DFT results

## CsBiGeS$_{4}$ (space group P2$_{1}$/c)
HSE06 results
calculated energy band gap: 2.58 eV
experiment: CsBiGeS4 (monoclinic): band gap 2.28 eV

## TiRh$_{2}$Pd (space group P4/mmm)
r²SCAN results
absorptive part of the interband relative permittivity at 0.5 eV: 24
absorptive part of the interband relative permittivity at 0.75 eV: 46
absorptive part of the interband relative permittivity at 1 eV: 35
absorptive part of the interband relative permittivity at 1.25 eV: 33
absorptive part of the interband relative permittivity at 1.5 eV: 42
absorptive part of the interband relative permittivity at 2 eV: 45

## RbAsP$_{2}$O$_{8}$ (space group P$\bar{3}$)
r²SCAN results
minimum P–O interatomic distance: 1.48 angstrom
minimum As–O interatomic distance: 1.81 angstrom
minimum Rb–O interatomic distance: 2.97 angstrom

## HfZn$_{2}$ (space group P$\bar{6}$2m)
r²SCAN results
Zn–Zn nearest-neighbor distance: 2.51 angstrom
minimum Hf–Zn interatomic distance: 2.78 angstrom